{"compound": "rhombohedral GaBN₂", "space_group": "R3m", "system": "at a pressure of 20 GPa", "method": "WC", "hole mass (harmonic mean over directions) [m_e]": 0.610}
{"compound": "cotunnite (PbCl₂)", "system": "under biaxial strain of +4.5% in the (001) plane", "method": "PBEsol", "remark": "doubtful", "hole mass (harmonic mean over directions) [m_e]": 3.656}